Calculated properties

GGA-PBE run on Fe₂Ni (space group P3̄m1), (101̄0) surface, 14.0 Å thin film finished: ⟨d_NN⟩ = 2.420 Å, film thickness (nucleus to nucleus) = 12.56 Å, min. internuclear distance = 2.330 Å
WC run on ordered AlP₀.₆Sb₀.₄ (space group R3m), neutral P vacancy (site 1 of 3), 40-atom supercell, referenced to the pure elements (remark: doubtful: it includes the strain energy of another functional's geometry) finished: formation enthalpy = 3.31 eV